Task: estimate the DFT-r2SCAN result for ZrCuAgSe3 (No. 63).
Answer: number of electrons in occupied 4d states per Ag atom 9.9, VBM-referenced center of mass of the occupied Ag 4d partial DOS -3.87 eV, number of electrons in occupied 3d states per Cu atom 9.7, VBM-referenced center of mass of the occupied Cu 3d partial DOS -2.69 eV, number of electrons in occupied 4d states per Zr atom 2.8 and number of electrons in occupied 4p states per Se atom 4.7

Q: What does DFT-r2SCAN give for Ga2CoLa2 (No. 2)?
A: The number of electrons in occupied 5d states per La atom is 2.2, the barycentre of the filled part of the La 5d band referenced to the Fermi energy is -1.90 eV, the number of electrons in occupied 4f states per La atom is 0.2, the barycentre of the filled part of the La 4f band referenced to the Fermi energy is -1.24 eV, the number of electrons in occupied 3d states per Co atom is 7.9 and the barycentre of the filled part of the Co 3d band referenced to the Fermi energy is -1.70 eV.